compound & case & theory & remark & ¹⁷O quadrupole coupling C_Q (eQV_zz/h) [MHz] \\
\hline
amorphous InGaZnO4 & O atom (bonded to 2 Ga and 1 Zn; 2.53 Å from the defect) at interstitial H (charge -1; as H on metal; nearest metals Ga at 1.7 Å, Zn at 1.7 Å, Zn at 2.8 Å, Ga at 3.1 Å and Zn at 3.2 Å) & LAK on r2SCAN geometries & such values missed their lab check; a learned potential made the glass; usually not the lowest form at this charge & 6.00 \\